DFT results

- the gas-phase reaction GaCl2(SMe) → GaCl2 + SMe: PBE0-D3(BJ) Ga-S distance to the leaving ligand in the reactant 2.157 Å, total Wiberg-Mayer bond order to the leaving ligand 1.12, relaxed force constant of the bond that breaks 241 N/m, Bader charge on the leaving ligand in the reactant -0.34 e, electronic dissociation energy to unrelaxed fragments 324 kJ/mol